Simulation summary

## Si-I, Cd in an interstitial position (Cd_i), charge +1, spin 1/2, about Td symmetry, nucleus: Si with 4 Si at 2.35 to 2.36 Å, 4.55 Å from the atom with the most spin, mean of 12 alike
DD-PBE0 on HSE06 geometries results
remark: this charge is never the stable one; probably depends on the cell's size; the isotropic part lacks core polarization
isotropic ²⁹Si hyperfine coupling a: -1.62 MHz
axial ²⁹Si hyperfine coupling b (A∥ = a + 2b): -0.81 MHz